Calculated properties

Q: What does r2SCAN+rVV10 with HSE06 band edges give for an InAs(110)/t-HfO₂(100) heterostructure?
A: The valence-band edge of InAs above that of HfO₂ is 2.94 eV and the conduction-band edge of InAs above that of HfO₂ is -3.07 eV.

Task: estimate the r2SCAN+rVV10 with HSE06 band edges result for a ZrSe₂(0001)/AlP(111)A heterostructure.
Answer: valence-band edge of ZrSe₂ above that of AlP -0.21 eV and conduction-band edge of ZrSe₂ above that of AlP -1.63 eV

Task: estimate the r2SCAN+rVV10 result for a tetragonal MoO₂(101)/hexagonal YSi₂(101̄1) stack.
Answer: ideal work of separation 1.85 J m⁻² and shortest distance across the interface 1.71 Å

Task: estimate the r2SCAN+rVV10 with HSE06 band edges result for NiB(010) on Na₂Te(110) (remark: this method failed a lab check: a barrier's change between two metals on one substrate).
Answer: ΦBn 0.72 eV and ΦBp 2.00 eV

Task: estimate the r2SCAN+rVV10 with HSE06 band edges result for LuMg(100) on Ga₂AsP(001) [zincblende (100)] (remark: this method failed a lab check: a barrier's change between two metals on one substrate).
Answer: ΦBn 0.84 eV and ΦBp 0.92 eV

Task: estimate the r2SCAN+rVV10 with HSE06 band edges result for a RbO(001)/InOF(101) heterostructure.
Answer: valence-band edge of RbO above that of InOF 2.80 eV and conduction-band edge of RbO above that of InOF 3.16 eV

Q: What does r2SCAN+rVV10 give for a P₂O₅(100)/RuSi(100) stack?
A: The ideal work of separation is 0.33 J m⁻², the shortest distance across the interface is 2.27 Å and the dipole-induced potential shift at the interface is -0.64 eV.

Task: estimate the r²SCAN result for SiO₂ layer on 4H-SiC(0001) with C replaced by N at the interface (1.74 x 10^14 cm^-2) (remark: a nearly equal site gives another shift; a lone dopant may differ; an idealized interface; this method failed its lab check).
Answer: difference in dopant formation energy, interface minus bulk 4H-SiC -0.08 eV

Q: What does r2SCAN+rVV10 with HSE06 band edges give for a Ca₄Bi₂O(001)/GeAsSe(001) heterostructure?
A: The valence-band edge of Ca₄Bi₂O above that of GeAsSe is 2.59 eV and the conduction-band edge of Ca₄Bi₂O above that of GeAsSe is 1.24 eV.

Q: What does r2SCAN+rVV10 give for a PtCoO₂(0001)/Ag₂GeO₃(001) stack (remark: this method failed a lab check: work of separation)?
A: The ideal work of separation is 2.96 J m⁻².

Q: What does r2SCAN+rVV10 with HSE06 band edges give for Al3Sc(111) on Ti-ended PbTiO3(100) (tetragonal perovskite structure)?
A: The ΦBn is 0.27 eV.

Q: What does r2SCAN+rVV10 give for the SnS₂/In2Se3-tet vdW heterojunction?
A: The interlayer binding energy is 11.88 meV Å⁻², the interlayer spacing is 3.506 Å and the interface dipole (ID) is 0.031 eV.

Q: What does r²SCAN give for a dilute alloy of P in Au?
A: The slope of SFE versus solute concentration is -2.998 mJ/m² per at.%, the stacking fault energy (SFE) of the pure host is 32.428 mJ/m² and the solute relaxation volume is 2.147 Å3.

Q: What does r2SCAN+rVV10 with HSE06 band edges give for a V₂O₅(001)/Xe(100) heterostructure?
A: The valence-band edge of V₂O₅ above that of Xe is -1.75 eV and the conduction-band edge of V₂O₅ above that of Xe is -5.88 eV.

Q: What does r2SCAN+rVV10 give for P-3m1 Sc2C(0001) on I4/mcm Pt3Ge(101)?
A: The ideal work of separation is 4.67 J m⁻², the shortest distance across the interface is 2.62 Å and the contact potential is -0.99 eV.

Task: estimate the r2SCAN+rVV10 result for an YOF(0001)/ScAlN₂(010) [wurtzite (10-10)] stack.
Answer: ideal work of separation 1.01 J m⁻², shortest distance across the interface 2.19 Å and dipole-induced potential shift at the interface -0.04 eV

Q: What does r2SCAN with HSE06 band edges give for the InAs(110)/PdSi interface (remark: this method failed a lab check: a barrier's change between two contacts on one III–V crystal; this method failed a lab check: a barrier's change between two nitrides or other such compounds on Si or Ge)?
A: The ΦBn is -0.46 eV and the ΦBp is 0.71 eV.

Q: What does r²SCAN give for the amorphous La₀.₈Hf₀.₂O₀.₉₇N₀.₄₂/4H-SiC heterojunction (remark: a learned potential made the glass)?
A: The gate insulator density ρ_ins is 6.536 g/cm^3 and the optical dielectric constant of the insulator is 4.896.

Q: What does HSE06 + SOC give for Ge/Cd0.1875Mg0.8125S on Ge(110)?
A: The valence-band edge of Ge above that of Cd₀.₁₈₇₅Mg₀.₈₁₂₅S is 2.874 eV, the calculated Eg(Ge) is 0.716 eV and the calculated Eg(Cd₀.₁₈₇₅Mg₀.₈₁₂₅S) is 3.899 eV.

Task: estimate the r2SCAN with HSE06 band edges result for the 6H-SiC(0001̄)/Hf₅Sn₃ interface (remark: this method failed its lab check).
Answer: ΦBn 0.92 eV and ΦBp 1.99 eV

Q: What does r²SCAN give for Ga_Si substitutional impurity at the NiSi(100)∥Si(111) interface (1.3 x 10^14 cm^-2) (remark: the contact is strongly strained; the reference site may not be converged; an idealized interface; this method failed its lab check)?
A: The segregation energy relative to bulk silicon is -0.95 eV, the ΔE_seg (NiSi bulk → interface) is -0.40 eV and the impurity energy in bulk NiSi relative to bulk silicon is -0.56 eV.

Task: estimate the r2SCAN+rVV10 result for Mg(0001) deposited on Al-ended Ti₂AlN(0001).
Answer: ideal work of separation 1.73 J m⁻², work of adhesion (capped at twice the metal surface energy) 1.33 J m⁻², equilibrium contact angle 0 deg and interfacial separation 2.46 Å

Q: What does r2SCAN+rVV10 give for a HfB₂(112̄0)/NaInS₂(101̄4) stack?
A: The shortest distance across the interface is 1.87 Å and the dipole-induced potential shift at the interface is 0.78 eV.

Q: What does r2SCAN+rVV10 give for Au(001) deposited on Y₂SiO₅(001) (remark: this method failed a lab check: a work of adhesion's change between two substrates)?
A: The ideal work of separation is 0.84 J m⁻², the work of adhesion (capped at twice the metal surface energy) is 0.84 J m⁻² and the equilibrium contact angle is 113 deg.

Task: estimate the r2SCAN+rVV10 result for Fm-3m AcH2(110) on P-3m1 Mg3Sb2(10-11).
Answer: shortest distance across the interface 1.87 Å and dipole-induced potential shift at the interface -1.12 eV

Task: estimate the r2SCAN+rVV10 result for a hexagonal CdS(112̄0)/CdTe(110) stack.
Answer: ideal work of separation 0.22 J m⁻², shortest distance across the interface 2.61 Å and dipole-induced potential shift at the interface 0.12 eV

Q: What does HSE06 + SOC give for CdSe/Hg0.125Zn0.625Cd0.25S0.1875Te0.8125 on GaSb(001)?
A: The conduction-band edge of Hg₀.₁₂₅Zn₀.₆₂₅Cd₀.₂₅S₀.₁₈₇₅Te₀.₈₁₂₅ above that of CdSe is 0.660 eV, the valence-band edge of CdSe above that of Hg₀.₁₂₅Zn₀.₆₂₅Cd₀.₂₅S₀.₁₈₇₅Te₀.₈₁₂₅ is -0.727 eV, the calculated Eg(CdSe) is 1.388 eV and the calculated Eg(Hg₀.₁₂₅Zn₀.₆₂₅Cd₀.₂₅S₀.₁₈₇₅Te₀.₈₁₂₅) is 1.321 eV.

Q: What does r2SCAN+rVV10 give for a MgO(100)/FeCo(110) stack (remark: an idealized interface; this method failed its lab check)?
A: The inverse interface capacitance 1/Ci (ions frozen) is -1.1 m²/F and the clamped-ion EOT penalty is -0.4 Å.

Q: What does r2SCAN+rVV10 with HSE06 band edges give for Pmc21 InGaN2(010) [wurtzite (10-10)] on P3221 SiO2(10-10)?
A: The valence-band edge of InGaN₂ above that of SiO₂ is 2.76 eV and the conduction-band edge of InGaN₂ above that of SiO₂ is -3.51 eV.

Q: What does r2SCAN with HSE06 band edges give for the ZnO(101̄0)/Mo₃Ga interface (remark: this method failed its lab check)?
A: The ΦBn is -0.02 eV and the ΦBp is 2.52 eV.

Q: What does r2SCAN+rVV10 give for a NiTe₂(0001)/Ta₂Se(001) stack?
A: The ideal work of separation is 0.51 J m⁻², the shortest distance across the interface is 3.53 Å and the contact potential is 0.94 eV.

Task: estimate the r2SCAN+rVV10 result for a TiS₂(0001)/CsH(111) stack.
Answer: ideal work of separation 0.44 J m⁻², shortest distance across the interface 3.46 Å and dipole-induced potential shift at the interface 3.86 eV